Computed values

α-alumina, ruthenium dopant on an aluminum site, charge +1, spin 1, about C1 symmetry, nucleus: O with 3 Al at 1.88 to 2.05 Å and 1 Ru at 1.99 Å, 1.99 Å from the atom with the most spin | PBEsol on HSE06 geometries | ¹⁷O isotropic hyperfine coupling constant: -1.15 MHz | ¹⁷O anisotropic hfi parameter (A∥ − a)/2: -3.88 MHz | C_Q(¹⁷O): 3.32 MHz | site spin magnetisation (Voronoi-cell integration): 0.041 electrons
cubic yttrium oxide in #206, aluminum dopant on an yttrium site, charge -1, spin 1/2, on the Y site with 6 O at a mean 2.28 Å, about C1 symmetry, nucleus: O with 4 Y at 2.21 to 2.28 Å, 4.14 Å from the atom with the most spin | PBEsol on HSE06 geometries | ¹⁷O isotropic hyperfine coupling constant: -13.1 MHz | ¹⁷O anisotropic hfi parameter (A∥ − a)/2: -2.35 MHz | site spin magnetisation (Voronoi-cell integration): 0.055 electrons
m-hafnium oxide, sulfur–sulfur defect pair (S_O–S_O), charge -1, spin 1/2, on the O site with 3 Hf at a mean 2.08 Å and the O site with 3 Hf at a mean 2.08 Å, about C1 symmetry, nucleus: O with 3 Hf at 2.00 to 2.13 Å, 3.28 Å from the atom with the most spin | DD-PBE0 on HSE06 geometries | ¹⁷O isotropic hyperfine coupling constant: -11.7 MHz | ¹⁷O anisotropic hfi parameter (A∥ − a)/2: -4.78 MHz | C_Q(¹⁷O): 1.09 MHz | site spin magnetisation (Voronoi-cell integration): 0.071 electrons
baddeleyite (zirconia), nickel dopant on a zirconium site, charge +1, spin 1/2, about C1 symmetry, nucleus: O with 1 Ni at 1.85 Å and 2 Zr at 2.10 to 2.17 Å, 2.56 Å from the atom with the most spin | PBEsol on HSE06 geometries (remark: a lower, rearranged state exists) | ¹⁷O isotropic hyperfine coupling constant: -7.12 MHz | ¹⁷O anisotropic hfi parameter (A∥ − a)/2: -10.6 MHz | C_Q(¹⁷O): -6.93 MHz | site spin magnetisation (Voronoi-cell integration): 0.062 electrons
beta-gallium oxide, tin–lithium defect pair (Sn_Ga–Li_Ga), charge 0, spin 1/2, on the Ga site with 6 O at a mean 2.00 Å and the Ga site with 6 O at a mean 2.00 Å, about C1 symmetry, nucleus: O with 3 Ga at 1.84 to 1.96 Å, 2.98 Å from the atom with the most spin | PBEsol on HSE06 geometries | ¹⁷O isotropic hyperfine coupling constant: -5.59 MHz | ¹⁷O anisotropic hfi parameter (A∥ − a)/2: -8.64 MHz | C_Q(¹⁷O): 4.18 MHz | site spin magnetisation (Voronoi-cell integration): 0.054 electrons